* 3C-gallium monophosphide, Mg-O pair (Mg_Ga–O_P), charge 0, C3v symmetry, local vibrational mode: the 2nd highest of 2, 2-fold degenerate, in a phonon gap: RPBE at r2SCAN's lattice (remark: its lab check passed, but had no case like this; the cell may be too small) harmonic wavenumber (64-site cell, one k-point) 280 cm-1